DFT results

Li2SnI4 (P1), P1 order with 38% unlike pairs; HSE12; calculated bandgap energy: 2.4 eV
GaB3N2P2, freestanding sheet, uniaxial ΔL/L0 = +1% along the in-plane direction orthogonal to a shortest lattice vector; HSEsol; calculated bandgap energy: 2.5 eV
BaAgPO4 (P-42c, #112); LAK; calculated bandgap energy: 2.5 eV
CdIn2Se4 (cadmium indium selenide) (P-42m, #111); HSE06 hybrid DFT; calculated bandgap energy: 1.8 eV [measured: band gap = 1.55 eV (α, indirect, photoconductivity)]
GaIn5As3Sb3 (Pmm2, #25), ε_[100] = +2.4%, uniaxial; LAK; calculated bandgap energy: 0.2 eV
SrMnAl6 (P4/mmm, #123); DFT-LDA; calculated bandgap energy: 0.0 eV
WTa2S2Te4 (P3m1); rev-vdW-DF2; calculated bandgap energy: 0.0 eV
YPdGa (P-62m, #189); WC; calculated bandgap energy: 0.0 eV
Ca4Ni4Si3Ge (R3); r2SCAN meta-GGA; calculated bandgap energy: 0.0 eV
MgAu4P2 (P42/mnm, #136); r2SCAN-L; calculated bandgap energy: 0.0 eV
Sn7S2Se2Te3 (R-3m, #166), (0001) biaxial strain, ε = -2.4%; SG4; calculated bandgap energy: 0.0 eV
Heusler Co2FeSi, applied [001]–[110] shear of +3.6%; optPBE-vdW; calculated bandgap energy: 0.0 eV